{"formula": "FeMn4", "sg": "I4/m", "case": "at 12 GPa", "xc": "HSE06", "remark": "doubtful: the run may have ended in a false, metastable or unconverged electronic or spin state", "average DOS within approximately ±0.4 eV of the Fermi level [states/eV per atom]": 0.518, "maximum site-projected spin moment [Bohr magnetons]": 4.148}
{"formula": "orthorhombic GeHfS₈Si₂", "sg": "No. 35", "xc": "LDA", "average DOS within approximately ±0.4 eV of the Fermi level [states/eV per atom]": 0.250}
{"formula": "monoclinic Pt₄SSe₄Te₃", "sg": "No. 8", "xc": "rVV10", "average DOS within approximately ±0.4 eV of the Fermi level [states/eV per atom]": 0.344, "polycrystalline shear modulus in the Voigt-Reuss-Hill approximation [GPa]": 28.15, "Hill Young's modulus EH [GPa]": 71.50, "maximum zone-centre vibrational frequency of the computational cell [cm^-1]": 255.9, "ΔE_mix vs. P2/m PtSSe and P2/m PtTeSe [meV atom⁻¹]": 11.22, "Hill-averaged Poisson ratio": 0.270}
{"formula": "TaMnS4", "sg": "P2/m", "xc": "rVV10", "average DOS within approximately ±0.4 eV of the Fermi level [states/eV per atom]": 0.462, "spin polarisation near the Fermi level [%]": -46.84, "maximum zone-centre vibrational frequency of the computational cell [cm^-1]": 366.4, "maximum site-projected spin moment [Bohr magnetons]": 2.249}
{"formula": "tetragonal Ag₂Ga₂Pd₃Pt", "sg": "No. 107", "xc": "r2SCAN+SOC", "average DOS within approximately ±0.4 eV of the Fermi level [states/eV per atom]": 0.274, "ΔE_mix vs. P4/mmm Pt₂AgGa and P4/mmm Pd₂AgGa [meV atom⁻¹]": -5.255}
{"formula": "orthorhombic CsH₄Po₄Rb₃", "sg": "No. 44", "xc": "r2SCAN+SOC", "average DOS within approximately ±0.4 eV of the Fermi level [states/eV per atom]": 0.289}
{"formula": "Ti3AlCN", "sg": "P-3m1", "xc": "r2SCAN+SOC", "average DOS within approximately ±0.4 eV of the Fermi level [states/eV per atom]": 0.397}
{"formula": "monoclinic Ge₅P₆Sn", "sg": "No. 8", "case": "at 1.5 GPa", "xc": "LDA+SOC", "average DOS within approximately ±0.4 eV of the Fermi level [states/eV per atom]": 0.098}